Calculated properties

α-cristobalite SiO2(101) with 4.9 single Si-OH groups per nm², reaction O-MoCl4* + BEt3 → O-MoEtCl3* + BEt2Cl (ligand swap with a co-reactant; following O-H* + MoCl5 → O-MoCl4* + HCl; the grafted Mo is bonded to one O of the surface), A = 1.63 nm² per surface cell by HSE06-D3(BJ)//r²SCAN+rVV10 with a ωB97M-V cluster correction (remark: not checked against measurements) → forward reaction barrier from the adsorbed state 0.80 eV, energy of the transition state above the separated reactants 0.36 eV, reverse reaction barrier relative to the adsorbed product state 0.82 eV, max(Ej − Ei) over all states i and later states j of the reaction path, including the desorbed state 0.80 eV
clean silicon (001) surface with a 2×1 reconstruction, reaction NH3(g) → NH2* + H* (dissociative adsorption) at the two atoms of one dimer (bare Ge and bare Ge), A = 2.36 nm² per surface cell by rev-vdW-DF2//r²SCAN+rVV10 (remark: r2SCAN+rVV10 missed its lab check on barriers; the adsorbed state is at another site) → forward reaction barrier from the adsorbed state 1.70 eV
Si(111) with a single hydrogen atom chemisorbed on each first-layer silicon atom, etch step (*Si)3SiBr + HBr(g) → (*Si)2SiBr2 + *SiH (HBr breaking the Si-Si back bond), simulation cell of 1.15 nm² by rev-vdW-DF2//r²SCAN+rVV10 (remark: r2SCAN+rVV10 missed its lab check on barriers; a higher saddle may lie on the way; a lower path may exist; other bonds change too) → ΔE‡ relative to the adsorbed reactants 1.81 eV, ΔETS vs. isolated reactants 1.60 eV, activation energy Ea of the reverse reaction from an intermediate 1.52 eV
beta-Si3N4 (0001) with 6.0 OH and 6.0 NH groups per nm², reaction OH* + AcOH → OAc* + H2O (AcOH = acetic acid), A = 1.50 nm² per cell by r²SCAN+rVV10 (remark: this method missed its lab check on barriers; the slab has a lower form) → transition-state energy relative to the adsorbed state 1.82 eV, saddle-point energy relative to the isolated reactants 0.99 eV
amorphous Al2O3 with 7.2 OH per nm², reaction O-H* + MoOCl4 → O-MoOCl3* + HCl at a full inhibitor layer of acetylacetone (enol) (bound by Hacac + OH* → C5H7O2* + H2O; 3.6 per nm²), 1.11 nm² cell by HSE06-D3(BJ)//r²SCAN+rVV10 (remark: not checked against measurements; from a constrained structure, not a true saddle; one patch of a glass that a learned potential made; the adsorbed precursor is ionized, so this holds only at about one per cell; the slab has a lower form) → transition-state energy relative to the adsorbed state 2.15 eV